Computed values

r2SCAN meta-GGA run on V3ReC3 [I-43m] finished: total magnetic moment per atom = 0.00 μ_B/atom
HSE06 hybrid DFT run on RbYHf2O6 [P2_1/c] finished: calculated minimum direct band gap = 5.77 eV
r2SCAN meta-GGA run on Y4Te4S [I4/m], (101) surface finished: specific surface energy = 0.56 J m⁻²
r2SCAN meta-GGA run on ZrCoGaAl4 [P4/mmm] finished: volumetric mass density = 4.91 g cm⁻³, decomposition energy ΔEd (compound minus competing phases) = 4 meV/atom, cohesive energy Ec = 4.44 eV atom⁻¹, DOS at the Fermi level = 0.27 per eV per atom